Computed values

LDA gives rhombohedral Cu₂GeCl₆ [R-3] an elastic constant C33 of 39.29 GPa, an elastic constant C44 of 9.65 GPa and a νH of 0.297. PBEsol predicts that tetragonal InSc₂MgN [P4/mmm] has an elastic constant C33 of 154.0 GPa, an elastic constant C44 of 90.26 GPa, a free-carrier plasma energy in the ab plane of 1.589 eV, an orientation-averaged ρλ product of 82.23 10⁻¹⁶ Ω m², a basal-plane resistivity scaling figure of merit (ρ0λ) of 66.31 10⁻¹⁶ Ω m² and a νH of 0.192.